PBE0-D3(BJ) predicts that gaseous Li(NH2) has a Li-N distance (centre to ligand) of 1.728 Å, an intrinsic atomic orbital charge on the central Li of 0.90 e and a Bader charge on the central Li of 0.91 e. PBE0-D3(BJ) predicts that gaseous Li(NEtMe) has a Li-N distance (centre to ligand) of 1.744 Å, an intrinsic atomic orbital charge on the central Li of 0.88 e and a Bader charge on the central Li of 0.90 e.